Computed values

Formula, Symmetry, Theory, Result
orthorhombic Co2RhS4, "Imma, no. 74", r2SCAN, per-atom electron population of the occupied Co(3d) states 7.6; normalized first moment of the occupied Co 3d projected density of states about the VBM -2.18 eV; per-atom electron population of the occupied Rh(4d) states 7.8; normalized first moment of the occupied Rh 4d projected density of states about the VBM -2.80 eV; per-atom electron population of the occupied S(3p) states 4.5; normalized first moment of the occupied S 3p projected density of states about the VBM -4.00 eV
monoclinic La6AsP3S2, "C2/m, no. 12", r2SCAN+rVV10, mean Bader effective charge QB of La 1.67 e; mean Bader effective charge QB of As -1.71 e; mean Bader effective charge QB of P -1.80 e; mean Bader effective charge QB of S -1.46 e
orthorhombic Nb3PdC, "Cmcm, no. 63", r2SCAN, "plasma frequency 3.20 eV; √⟨v_F²⟩ 2.82 ×10⁵ m/s; figure of merit ρ0λ 14.6 ×10⁻¹⁶ Ω m²; min. plasma freq. 2.75 eV; ωp,max 3.91 eV; figure of merit ρλ along the optimal transport axis 10.6 ×10⁻¹⁶ Ω m²"
monoclinic Ta6Mo2Rh, "C2/m, no. 12", r2SCAN, mean Bader effective charge QB of Ta 0.43 e; mean Bader effective charge QB of Mo -0.56 e; mean Bader effective charge QB of Rh -1.46 e
tetragonal Ru2MoSi, "P4/mmm, no. 123", r2SCAN, shear modulus μ 154 GPa; elastic modulus (E) 393 GPa; lateral contraction ratio ν 0.28; density ρ 10.1 g/cm3; K 296 GPa; A^U 0.20
tetragonal NaMgAlH6, "P4_2nm, no. 102", r2SCAN shifted to the HSE06 gap, ordinary index no at 589 nm (E ⊥ c) 1.88; index of refraction along c at a wavelength of 589 nm 1.89
cubic Rb2Pb2O3, "I2_13, no. 199", r2SCAN, E(VB) − E(VB−1) 1.20 eV
rhombohedral BaMg2Ga4Al, "R-3m, no. 166", r2SCAN, width of the hyperbolic region 0.00 eV; avg. Im ε_inter for λ from 800 to 2500 nm 62